{"compound": "4H-SiC", "system": "interstitial Mo atom, 4H polytype, charge +3, spin 3/2, about C3v symmetry, nucleus: C with 4 Si at 1.76 to 1.89 Å, 4.02 Å from the atom with the most spin, mean of 3 alike", "method": "hybrid DFT (HSE06)", "remark": "the ground state is unsure", "A_iso(¹³C) [MHz]": 3.40, "b(¹³C) (where A∥ = a + 2b) [MHz]": 1.01, "net unpaired spin inside the atomic Voronoi polyhedron [electrons]": 0.024, "s-orbital spin population in the atom's PAW sphere [electrons]": 0.002, "site-projected net spin of p character (PAW sphere) [electrons]": 0.014}
{"compound": "C", "space_group": "Fd-3m", "system": "Ru on C's site, charge +1, spin 1/2, about D2d symmetry, nucleus: C with 4 C at 1.53 to 1.55 Å, 3.92 Å from the atom with the most spin, mean of 4 alike", "method": "r2SCAN on HSE06 geometries", "remark": "not a gapped ground state in this method; in a test radical the isotropic part was over 25% off the all-electron value", "A_iso(¹³C) [MHz]": 2.69, "b(¹³C) (where A∥ = a + 2b) [MHz]": 0.64}